Computed values

GAM predicts that ZrMoSn2S8 (C2/m) (+2.4% uniaxial strain along [100], other dimensions held) has an electronic DOS in a window of about ±0.4 eV centered on the Fermi energy of 0.473 states/eV per atom.